Computed values

According to r2SCAN+rVV10, O-modified H:Si₀.₅Ge₀.₅(100)-(2×1) (19.6 O adsorbed per nm², initially one H per dimer atom) (1.23 nm^2 surface supercell) (remark: a rebuilt layer, which a real surface needn't reach; from a provisional projection; one random arrangement of the alloy) has an average ICOHP of intact back bonds to Ge and Si before modification, for surface Si that bonds to 3 added O of -5.45 eV and a mean ICOHP of the retained back-bonds between surface Si bound to 3 newly introduced O and its Ge and Si neighbours, following modification of -6.30 eV.